First-principles data

Within r2SCAN+D3(BJ)+SOC, YScGa (100) (P4/nmm, no. 129) (10.6 Å thick film) is found to have a work function Φ of 2.98 eV.